DFT results

At the r2SCAN+rVV10 level, GdSbTe3 (space group R3m) shows a field gradient Vzz (Gd) of -0.04 ×10²¹ V/m², a field gradient's asymmetry (Gd) of 0.39, a quadrupole coupling size (Gd) of 1.24 MHz, a highest NQR line (Gd) of 0.635 MHz, a field gradient Vzz (Sb) of -1.28 ×10²¹ V/m² and a field gradient's asymmetry (Sb) of 0.02.
According to r2SCAN+rVV10, cubic PdP4F12 (space group I-43m, #217) has a field gradient Vzz (Pd) of 0.00 ×10²¹ V/m², a field gradient Vzz (P) of -13.1 ×10²¹ V/m², a field gradient's asymmetry (P) of 0.00, a field gradient Vzz (F) of 16.2 ×10²¹ V/m² and a field gradient's asymmetry (F) of 0.06.
At the r²SCAN level, Co2Sn3 (space group R-3c) shows a field gradient Vzz (Co) of -1.21 ×10²¹ V/m², a field gradient's asymmetry (Co) of 0.00, a quadrupole coupling size (Co) of 12.2 MHz, a highest NQR line (Co) of 2.62 MHz, a field gradient Vzz (Sn) of 25.5 ×10²¹ V/m² and a field gradient's asymmetry (Sn) of 0.53.
According to r²SCAN, tetragonal Y2O2Se (space group I4/mmm, #139) has a field gradient Vzz (Se) of -4.80 ×10²¹ V/m² and a field gradient's asymmetry (Se) of 0.00.
According to r²SCAN, hexagonal intermetallic BaNi3Zn2 (space group P6/mmm, #191) has a field gradient Vzz (Ba) of 13.1 ×10²¹ V/m², a field gradient's asymmetry (Ba) of 0.00, a quadrupole coupling size (Ba) of 74.6 MHz, a highest NQR line (Ba) of 37.3 MHz, a field gradient Vzz (Ni) of -2.39 ×10²¹ V/m² and a field gradient's asymmetry (Ni) of 0.18.
At the r2SCAN+rVV10 level, CaYAuTe3 (space group Pnma) shows a field gradient Vzz (Ca) of -1.14 ×10²¹ V/m², a field gradient's asymmetry (Ca) of 0.84, a quadrupole coupling size (Ca) of 1.12 MHz, a highest NQR line (Ca) of 0.222 MHz, a field gradient Vzz (Y) of -1.70 ×10²¹ V/m² and a field gradient's asymmetry (Y) of 0.46.
According to r²SCAN, rhombohedral intermetallic Sr2Au6Ga3 (space group R-3c, #167) has a field gradient Vzz (Sr) of 2.38 ×10²¹ V/m², a field gradient's asymmetry (Sr) of 0.00, a quadrupole coupling size (Sr) of 17.5 MHz, a highest NQR line (Sr) of 2.92 MHz, a field gradient Vzz (Ga) of -4.44 ×10²¹ V/m² and a field gradient's asymmetry (Ga) of 0.64.
According to r2SCAN+rVV10, CdGa2Cl4 (space group Pbam) has a field gradient Vzz (Cd) of 2.90 ×10²¹ V/m², a field gradient's asymmetry (Cd) of 0.90, a field gradient Vzz (Ga) of -1.91 ×10²¹ V/m², a field gradient's asymmetry (Ga) of 0.09, a quadrupole coupling size (Ga) of 7.88 MHz and a highest NQR line (Ga) of 3.94 MHz.
At the r2SCAN+rVV10 level, Ba5Sb3F (space group I4/mcm) shows a field gradient Vzz (F) of 0.049 ×10²¹ V/m² and a field gradient's asymmetry (F) of 0.00.
At the r²SCAN level, ScZrTiIn (space group P4/nmm) shows a field gradient Vzz (In) of 6.71 ×10²¹ V/m², a field gradient's asymmetry (In) of 0.04, a quadrupole coupling size (In) of 125 MHz and a highest NQR line (In) of 20.9 MHz.
At the r²SCAN level, tetragonal intermetallic CaMg8Ag4 (space group I4/mmm, #139) shows a field gradient Vzz (Ca) of -0.38 ×10²¹ V/m², a field gradient's asymmetry (Ca) of 0.00, a quadrupole coupling size (Ca) of 0.373 MHz, a highest NQR line (Ca) of 0.080 MHz, a field gradient Vzz (Ag) of -4.42 ×10²¹ V/m² and a field gradient's asymmetry (Ag) of 0.56.
According to r2SCAN+rVV10, monoclinic Y4AsPTe2 (space group P2/m, #10) has a field gradient Vzz (As) of 0.63 ×10²¹ V/m², a field gradient's asymmetry (As) of 0.57, a quadrupole coupling size (As) of 4.72 MHz, a highest NQR line (As) of 2.49 MHz, a field gradient Vzz (P) of 0.30 ×10²¹ V/m² and a field gradient's asymmetry (P) of 0.57.